monoclinic Y₃Zn₂Ga (C2/m, no. 12) / HSE06 / theoretical energy band gap 0.00 eV
monoclinic C₂H₃AgClN (P2₁/m, no. 11) / r2SCAN+D3(BJ) / lattice parameter along the a axis 3.761 Å / unit cell dimension b 6.225 Å / unit-cell edge length c 9.082 Å / crystal density 2.899 g/cm3 / average distance from each atom to its closest neighbor 1.387 Å / ∠(a, c) of the conventional cell 96.66 degrees
orthorhombic PbCdS₂ (Amm2, no. 38) / r2SCAN+rVV10 (remark: without LO-TO splitting) / ω_max(Γ) 249 cm⁻¹
tetragonal Nb₄CuGa (I422, no. 97) / HSE06 / lowest ω_opt(Γ) (< 0 if imaginary) 99.43 cm⁻¹
trigonal GaB₂P₃ (P3m1, no. 156), -1.6% biaxial strain in the (0001) plane / HSE06 / energy relative to the unstrained structure 7.337 meV atom⁻¹ / average in-plane stress (tensile positive) -5.114 GPa
tetragonal Ga₃PAs₂ (I4̄m2, no. 119), +2.4% biaxial strain in the (001) plane, other dimensions held / PBE0 / theoretical smallest direct gap 1.800 eV
orthorhombic RuNi (Pmmn, no. 59) / SOGGA / DOS within ~0.2 eV of EF 1.067 states/eV per atom / mean Fermi speed 3.447 10⁵ m/s
orthorhombic Ga₄NP₂Bi (Pmm2, no. 25) / HSE06 / lowest ω_opt(Γ) (< 0 if imaginary) 45.10 cm⁻¹
tetragonal Zr₂Ge (I4/mcm, no. 140) / r2SCAN+SOC / E_form -0.82 eV per atom
trigonal Sn₆S₅Se (P3̄m1, no. 164) / r²SCAN (remark: without LO-TO splitting) / ω_max(Γ) 226 cm⁻¹
tetragonal ordered In₀.₇₅Ga₀.₂₅Sb (P4̄m2, no. 115) / HSE06 / theoretical smallest direct gap 0.265 eV / G_VRH 25.61 GPa / isotropic Young's modulus in the Voigt–Reuss–Hill (VRH) scheme 64.76 GPa / c11 84.18 GPa / c12 18.73 GPa / c13 34.04 GPa
RhAl3 (C2/c) / HISS / DOS within ~0.2 eV of EF 0.222 states/eV per atom